With PBEsol, we obtain for neutral nickel on the copper site in CuNiCo₂ (P3m1) (36-atom simulation cell, with respect to the elemental phases) a ΔEf of -0.1 eV. Calculations on Sb substituting for Al (next to 6 Al and 6 Co) in Co2Al5 (P63/mmc) (1 in 20) with HSEsol (remark: doubtful: the average over energy may be far from the value at the Fermi level itself, and can even change the other way) yield a near-Fermi-level density of states (DOS, window half-width ≈ 0.4 eV) of 0.235 states/eV per atom. Calculations on the Cu₃Co (010) surface (C2/m) (3.7 Å thick layer) with HISS (remark: doubtful: it includes the strain energy of another functional's geometry) yield a specific surface energy of 1.3 J m⁻². Calculations on a cadmium dopant on an iridium site in A15 IrCr₃ (substituted fraction x = 1/8) with r²SCAN yield a lattice parameter a of 4.631 Å, a doped-site bond distance d_avg, averaged over the 12 nearest neighbours of 2.667 Å and a relative change in mean atomic volume of 1.288 %. With r²SCAN+SOC, we obtain for Pd3Au4Cu (C2/m) (remark: doubtful: the average over energy may be far from the value at the Fermi level itself, and can even change the other way) a near-Fermi-level density of states (DOS, window half-width ≈ 0.4 eV) of 0.473 states/eV per atom. Experiment gives undoped HfS3 (ZrSe3 type, P21/m) an optical gap of 1.95 eV (diffuse reflectance spectroscopy). With HSE06+D3(BJ), we obtain for an iridium dopant on a hafnium site in hafnium trisulfide (P2₁/m) (12.5% Ir doping) a theoretical largest energy gap near the Fermi level of 1.201 eV, a theoretical occupied-unoccupied gap of 0.426 eV, a total spin moment per cell of 1 Bohr magnetons and a largest local spin magnetic moment μ_spin of 0.349 Bohr magnetons. Calculations on PdRhScY (Imm2) with HSE06 yield a theoretical VBM–CBM gap of 0.0 eV. Calculations on the Co₂Ir₃Ru₂ (100) surface (C2/m) (8.7 Å thick layer) with PBEsol yield an electron work function of 5.0 eV. Calculations on Co₁₂Nb₂TaTi (R3m) with SG4 yield a near-Fermi-level density of states (DOS, window half-width ≈ 0.4 eV) of 1.188 states/eV per atom. Calculations on TiMgLi₂O₄ (I4̄m2) with MACE-MPA-0 (machine-learned potential) (remark: without LO-TO splitting) yield a top zone-centre optical mode of 572 cm^-1. Calculations on the Zn₂CdS₃ (010) surface (Cc) (17.6 Å thick layer) with SOGGA yield an E_vac − E_VBM of 5.9 eV. Measurements on SiO2 (amorphous) find an electron affinity of 0.9 eV (300 K, approximate). Calculations on the (110) surface of stishovite (SiO2) (P42/mnm) (8.9 Å film) with r²SCAN+D3(BJ) yield a conduction band minimum below the vacuum level of 3.6 eV. Calculations on a neutral missing aluminum atom (site 2 of 4) in Al₇GaAs₈ (Amm2) (64-atom simulation cell) with r²SCAN+D3(BJ) yield a theoretical largest energy gap near the Fermi level of 1.175 eV and a theoretical occupied-unoccupied gap of 0.287 eV. Calculations on an indium dopant on a germanium site (site 7 of 9) in Sn₄Ge₉Si₃ (P1) (substituted fraction x = 1/18) with HSE06 yield a theoretical occupied-unoccupied gap of 0.000 eV. Calculations on InKO₂ (P6₃/mmc) with PBEsol yield an incompressibility of 95 GPa. With PBEsol, we obtain for Ga₄Cr₂Sc (I4/mmm) a mean atomic volume of 14 Å³ per atom.